With r²SCAN on r²SCAN+rVV10 geometries, we obtain for a surface Ir atom (bonded to H and 9 Ir, and to Si of the adsorbate; 0.2 Å above the adsorbate-free surface's top heavy atom; one of 3 alike) beside reacted SiH4 (split into SiH (on Ir) and 3 × H (on Ir)) on bare Ir(111) (coverage 0.98 per nm²) (remark: other products may be lower) a Bader atomic charge q(Ir) in the electronic ground state of -0.41 e, a final-state Bader charge of Ir, including the core-hole charge of -0.53 e and a spread of the Ir 4f7/2 initial-state shifts across like atoms (highest minus lowest) of 0.19 eV.